crystal, case, theory, remark, result
CO2 on Ni(111), -, r2SCAN+rVV10//rev-vdW-DF2, the same calculation in rev-vdW-DF2 missed its lab check on binding energies, "ΔG_ads (harmonic approximation, 200 °C, 10 Pa) 0.72 eV; ΔG_ads (harmonic approximation, 300 °C, 10 Pa) 0.91 eV; ΔG_ads (harmonic approximation, 400 °C, 10 Pa) 1.09 eV"
SiCl2 adsorbed on the Si-terminated CoSi2(111) surface precovered with 16.1 Si atoms/nm², surface cell area 1.12 nm², RPBE//rev-vdW-DF2, the same calculation in rev-vdW-DF2 missed its lab check on clean surfaces, ΔE_ads (negative for stable adsorption) -1.11 eV; change in adsorption energy relative to the clean surface (positive = weaker binding) 0.49 eV
hydrogen interstitial (H_i) in a-In-Ga-Zn-O with In:Ga:Zn = 1:4:1, "sample #3 (174 atoms), Fermi level at the CBM, relative to ½H2", HSE06 (relaxed in HSE06), a learned potential made the glass; not checked against measurements, "E_form (q = +1, most stable site) -0.36 eV; formation energy at the energetically preferred site for net charge -1, taking only the hydride form for the -1 state 0.11 eV"
W(110) with adsorbed CF and no other surface species or termination layer, "non-dissociative adsorption, θ = 0.88 nm⁻²", rev-vdW-DF2, the same calculation in r2SCAN+rVV10 missed its lab check, binding energy to the surface (negative if bound) -5.60 eV
"O_i defect in amorphous In-Zn oxide, cation ratio In:Zn = 1:5", "at a site where it rests at charge 0 as a peroxide ion, with O bonded to Zn at 1.99 Å, In at 2.21 Å, and O bonded to Zn at 2.03 Å, In at 2.20 Å, In at 2.47 Å", HISS, "a learned potential made the glass; not checked against measurements, and a related check on crystals missed; a single hole may be bound too weakly; one site in one model; includes a lasting rearrangement of the glass", (0/-) CTL below the CBM 0.43 eV; (-/2-) CTL below the CBM 1.82 eV; (0/-) CTL above the VBM 2.60 eV; (-/2-) CTL above the VBM 1.21 eV
amorphous InGaZnO4, "In atom (neighbours O at 2.11, 2.11, 2.13, 2.14 and 2.14 Å; nearest metal Ga at 2.98 Å; 2.37 Å from the defect) at an O vacancy (charge +1; the missing O was bonded to 3 In and 1 Zn; nearest metals In at 2.1 Å, In at 2.3 Å, In at 2.4 Å, Zn at 2.4 Å and Zn at 3.0 Å)", HSE06 on r2SCAN geometries, a learned potential made the glass; it may ionize in a larger cell; this form is never the stable one in HSE06, s-projected atomic spin population (PAW sphere) 0.010 electrons; spin-up minus spin-down p occupancy of the atom's PAW sphere 0.007 electrons; local d spin magnetization in the PAW sphere 0.004 electrons
reaction 3 [MoF5]2(g) → Mo(s) + 5 MoF6(g), -, RPBE//rev-vdW-DF2, "this method missed its lab check, putting depositions too far uphill", reaction energy (electronic) -0.28 eV; ΔG at 200 °C with each gas at 1 bar -1.12 eV; ΔG at 300 °C with each gas at 1 bar -1.27 eV; ΔG at 400 °C with each gas at 1 bar -1.41 eV
gaseous Ta(vinyl)F4, name: tetrafluoro(vinyl)tantalum, ωB97X-D3(BJ), -, widest F–Ta–F angle 177 deg
Zr-doped rutile TiO2 (1 Zr replacing Ti in 8 formula units), "stress-free, space group C2/m, the ideal rutile cell's axes a ≤ b", PBEsol on r2SCAN+rVV10 geometries, not checked against measurements, mean Born dynamical charge of oxygen in the a direction -3.00 e; mean oxygen dynamical effective charge along the b axis -3.00 e; average dynamical effective charge of oxygen in the c direction -3.67 e
CsCl-type RuAl bicrystal with Ta-for-Al substitution at its Σ5 (310)[001] symmetric tilt boundary, segregant areal density 3.55 nm^-2, r2SCAN + Landauer transport, this method missed its lab check on pure metals' clean boundaries; the solute hardly binds there; the solute's site lies off the boundary plane; may not be converged, solute-induced increase in specific grain boundary resistance 0.12 fΩ m²; resistance–area product (RA) 2.52 fΩ m²; electron reflection coefficient R (mean) 76.6 %; areal Landauer conductance 0.3047 ×10¹⁵ S/m²
"H2S adsorbed on Si(100)-(2×1), with one F on each dimer atom", "coverage 0.85 per nm², intact", CCSD(T)-corrected RPA+rSE//r2SCAN+rVV10, not checked against measurements, binding energy to the surface (negative if bound) -0.27 eV
polar orthorhombic (Pca21) ZrO2 with Mg on 3.12% of the cation sites and compensating vacancies on 1.56% of the O sites, "(111) film, 0% epitaxial strain, one Zr31MgO63 SQS supercell", r2SCAN+rVV10, -, average effective coordination number of Mg 5.5; mean bond length around Mg 2.107 Å; average effective coordination number of Zr 6.7; mean bond length around Zr 2.143 Å; average effective coordination number of O 3.4; mean bond length around O 2.142 Å
"alpha-cristobalite SiO2 (101) surface, single silanol coverage 4.9 /nm²", "reaction O-AlMe(OiPr)* + H2O + H2O → O-Al(OH)(OiPr)* + CH4 + H2O (co-reactant's ligand exchange; following O-H* + AlMe2(OiPr) → O-AlMe(OiPr)* + CH4; the grafted Al is bonded to one O and one OH of the surface), 1.63 nm² surface cell", rev-vdW-DF2//r2SCAN+rVV10, not checked against measurements, "E_coads of both molecules before reaction, negative = bound -1.50 eV; reaction energy from separated reactants to separated products -1.29 eV; reaction energy ΔE, separated reactants → separated products, at the most favorable site found -1.40 eV; reaction energy ΔE, separated reactants → adsorbed products (before desorption) -2.00 eV; total desorption energy of the two gaseous products 0.71 eV"
otherwise clean (10-10)-oriented Al0.5Ga0.5N surface, "reaction NH3(g) + CH3* → NH2* + CH4(g) (exchange with a surface group; the molecule's H atom bonds to the surface group's C atom, and the rest of the molecule stays on the surface) at a surface Ga atom, H on an adjacent N, 1.27 nm² surface cell", HSE06-D3(BJ)//r2SCAN+rVV10, not checked against measurements; one random arrangement of the alloy, "adsorption energy of the reactant before it reacts (negative values mean binding) -1.60 eV; reaction energy from separated reactants to separated products -0.39 eV; reaction energy ΔE, separated reactants → adsorbed products (before desorption) -0.70 eV; product desorption energy 0.31 eV"
amorphous In-Ga-Zn-O (In:Ga:Zn = 1:2:1), "O atom (bonded to 1 In and 2 Ga; 3.63 Å from the defect) (the higher in coupling of 2 such) at an O vacancy holding two H (charge 0; as two H on metals; the missing O was bonded to 1 Ga and 3 Zn; nearest metals Zn at 1.7 Å, Zn at 1.9 Å, Zn at 1.9 Å, Ga at 2.4 Å and In at 3.5 Å)", LAK on r2SCAN geometries, such values missed their lab check; a learned potential made the glass; includes a lasting rearrangement of the glass, ¹⁷O C_Q 5.72 MHz
pre-reaction complex of the gas-phase protolysis Al(C2H5)3 + CH3OH → Al(C2H5)2(CH3O) + C2H6, calculated as a singlet, PBE0-D3(BJ)//ωB97X-D3(BJ), not checked against measurements, "enthalpy minus the summed enthalpies of the isolated reactants, all at 298 K -79.4 kJ/mol"